Calculated properties

[PET-OMAD-S (machine-learned potential)] cubic lanthanum aluminate, +1.5% uniaxial strain along [111]: E(ε) − E(0) = 2.635 meV atom⁻¹, σ_uniaxial (tensile > 0) = 4.925 GPa
[GFN1-xTB (tight binding)] GaAl2As3 in I-4m2, no. 119, +3% biaxial strain in the (110) plane, other dimensions held: E(ε) − E(0) = 15.87 meV atom⁻¹, avg. in-plane stress (+ = tension) = 3.442 GPa
[PBE+D3(BJ)] ordered In0.5Al0.5N in P3m1, no. 156, +1% biaxial strain in the (0001) plane: E(ε) − E(0) = 2.473 meV atom⁻¹, avg. in-plane stress (+ = tension) = 3.002 GPa
[DFT (PBE)] TaScBa2O6 in Pmm2, no. 25, +1.5% uniaxial strain along [100]: E(ε) − E(0) = 2.373 meV atom⁻¹, σ_uniaxial (tensile > 0) = 3.564 GPa
[DFT (PBE)] PdAu3 in C2/m, +0.8% biaxial strain in the (100) plane (remark: doubtful): E(ε) − E(0) = 0.931 meV atom⁻¹
[SevenNet-l3i5 (machine-learned potential)] γ-CuTi, -0.8% uniaxial strain along [100]: E(ε) − E(0) = 0.162 meV atom⁻¹, σ_uniaxial (tensile > 0) = -0.446 GPa
[DFT (PBE)] wurtzite AlN in P63mc, +1% biaxial strain in the (0001) plane: E(ε) − E(0) = 2.846 meV atom⁻¹, avg. in-plane stress (+ = tension) = 4.289 GPa
[MEAM (force field)] Ni2FeMn in Pmmm, no. 47, -1.2% uniaxial strain along [001]: E(ε) − E(0) = 1.043 meV atom⁻¹, σ_uniaxial (tensile > 0) = -2.444 GPa
[DFT (PBEsol)] Sb2S3 (antimony trisulfide), 2D slab, +0.5% biaxial strain in its plane: E(ε) − E(0) = 0.387 meV atom⁻¹, average in-plane stress σ2D (+ tensile, − compressive) = 0.509 N/m
[MACE-MPA-0 (machine-learned potential)] Sn8CuAu in C222, no. 21, -1% uniaxial strain along [100]: E(ε) − E(0) = 0.299 meV atom⁻¹, σ_uniaxial (tensile > 0) = -0.380 GPa
[MEAM (force field)] NiAl in R-3m, +1.6% uniaxial strain along [1-100]: E(ε) − E(0) = 0.841 meV atom⁻¹, σ_uniaxial (tensile > 0) = 1.214 GPa
[PET-OMAD-S+D3(BJ) (machine-learned potential)] Mo2WSi6 in C222, no. 21, -2.4% uniaxial strain along [001]: E(ε) − E(0) = 8.092 meV atom⁻¹, σ_uniaxial (tensile > 0) = -8.585 GPa
[rigid-ion Morse (force field)] ordered Ge0.5Si0.5O2 in I4_1md, no. 109, +2.25% uniaxial strain along [001], other dimensions held: E(ε) − E(0) = 7.870 meV atom⁻¹, σ_uniaxial (tensile > 0) = 12.11 GPa
[PET-OMat-S (machine-learned potential)] ordered BaZr0.5Ti0.5O3 in Fm-3m, no. 225, +1% biaxial strain in the (001) plane: E(ε) − E(0) = 2.634 meV atom⁻¹, avg. in-plane stress (+ = tension) = 2.937 GPa
[r2SCAN meta-GGA] In6NP3Sb2 in P3m1, no. 156, -2.4% uniaxial strain along [1-100]: E(ε) − E(0) = 3.012 meV atom⁻¹, σ_uniaxial (tensile > 0) = -1.550 GPa
[GFN1-xTB (tight binding)] ordered Si1.5Ge0.5C in Cm, no. 8, +1.5% biaxial strain in the (001) plane: E(ε) − E(0) = 5.147 meV atom⁻¹, avg. in-plane stress (+ = tension) = 3.733 GPa
[MACE-MPA-0 (machine-learned potential)] alpha-BiLi, +0.8% uniaxial strain along [100]: E(ε) − E(0) = 0.330 meV atom⁻¹, σ_uniaxial (tensile > 0) = 0.544 GPa
[DFT-LDA] MoS2, sheet, +0.8% uniaxial strain in its plane, at right angles to a shortest lattice vector: E(ε) − E(0) = 0.646 meV atom⁻¹, uniaxial membrane stress (negative in compression) = 1.000 N/m
[PET-OMat-S (machine-learned potential)] CoFe2O4 (cobalt ferrite) in Fd-3m, no. 227, -3% biaxial strain in the (001) plane: E(ε) − E(0) = 12.35 meV atom⁻¹, avg. in-plane stress (+ = tension) = -6.163 GPa
[PET-OMAD-S (machine-learned potential)] Nb3CN2 in C2/m, no. 12, -2.25% biaxial strain in the (001) plane: E(ε) − E(0) = 17.65 meV atom⁻¹, avg. in-plane stress (+ = tension) = -11.15 GPa
[PET-OMat-S (machine-learned potential)] Ta3Ti3C4N2 in P4mm, no. 99, +3.6% shear strain between [110] and [001]: E(ε) − E(0) = 5.751 meV atom⁻¹, τ_shear = 4.901 GPa
[DFT (PBE)] rock-salt NaBr in Fm-3m, +1% uniaxial strain along [001]: E(ε) − E(0) = 0.139 meV atom⁻¹, σ_uniaxial (tensile > 0) = 0.339 GPa
[MACE-MPA-0 (machine-learned potential)] baddeleyite-type hafnium oxide, -1% biaxial strain in the (100) plane: E(ε) − E(0) = 2.998 meV atom⁻¹, avg. in-plane stress (+ = tension) = -4.154 GPa
[DFT (PBEsol)] Sc5Al3N8 in R-3m, -3% uniaxial strain along [1-100]: E(ε) − E(0) = 12.19 meV atom⁻¹, σ_uniaxial (tensile > 0) = -12.92 GPa
[non-SCC DFTB (tight binding)] low cristobalite (silica), +1.2% biaxial strain in the (001) plane: E(ε) − E(0) = 0.839 meV atom⁻¹, avg. in-plane stress (+ = tension) = 0.843 GPa
[DFT (PBE)] Sn6SiO8 in P6_3mc, no. 186, +1% uniaxial strain along [0001], other dimensions held: E(ε) − E(0) = 0.193 meV atom⁻¹, σ_uniaxial (tensile > 0) = 0.648 GPa
[PET-OMat-S (machine-learned potential)] Pd3Co5Fe8 in Cmm2, no. 35, +3% biaxial strain in the (001) plane: E(ε) − E(0) = 16.83 meV atom⁻¹, avg. in-plane stress (+ = tension) = 6.879 GPa
[r2SCAN meta-GGA] ScSnGeSbSe5 in P3m1, +1% biaxial strain in the (0001) plane (remark: doubtful: it includes the strain energy of another functional's geometry): E(ε) − E(0) = 5.659 meV atom⁻¹
[PET-MAD-S 1.6 (machine-learned potential)] SnGaInO5 in P2/m, no. 10, -1.5% biaxial strain in the (001) plane: E(ε) − E(0) = 4.891 meV atom⁻¹, avg. in-plane stress (+ = tension) = -4.051 GPa
[r2SCAN meta-GGA] WTa2CN2 in Pm, no. 6, +3.6% uniaxial strain along [001], other dimensions held (remark: doubtful): E(ε) − E(0) = 23.68 meV atom⁻¹
[WC] zinc blende Si0.5Ge0.5, -0.8% biaxial strain in the (110) plane: E(ε) − E(0) = 1.663 meV atom⁻¹, avg. in-plane stress (+ = tension) = -1.512 GPa
[DFT-LDA] InSc2N3 in C2/m, no. 12, -0.8% biaxial strain in the (001) plane: E(ε) − E(0) = 2.255 meV atom⁻¹, avg. in-plane stress (+ = tension) = -3.662 GPa